BaPdS2 in Imma by SevenNet-0 (machine-learned potential) -> formation energy -1.04 eV atom⁻¹